First-principles data

According to rSCAN, Cd1 Mg1 S1 Se4 Zn3 (Cm) (remark: doubtful: it includes the strain energy of another functional's geometry) has a formation energy of -1.0 eV per atom.
At the rev-vdW-DF2 level, Br6 Na2 Sn1 Sr1 (R3) (remark: doubtful: it includes the strain energy of another functional's geometry) shows a formation energy of -1.7 eV per atom.
According to r2SCAN meta-GGA, N1 Ti1 V1 (P4/nmm) has a formation energy of -1.4 eV per atom.
At the SevenNet-0 (machine-learned potential) level, Cd2 Pb1 Se4 Zn1 (Pm) shows a formation energy of -0.6 eV per atom.
At the r2SCAN meta-GGA level, Bi1 O11 Sb1 Ti4 (Cm) shows a formation energy of -2.7 eV per atom.
According to LAK, Ge2 Pb1 Si2 Sn1 (P$\bar{1}$) (remark: doubtful: it includes the strain energy of another functional's geometry) has a formation energy of 0.2 eV per atom.
According to SevenNet-l3i5 (machine-learned potential), La2 Mg1 O2 (I4/mmm) has a formation energy of -2.3 eV per atom.
At the DFT-LDA level, Pb7Se4Te3 (R3m) (remark: doubtful: it includes the strain energy of another functional's geometry) shows a formation energy of -0.4 eV per atom.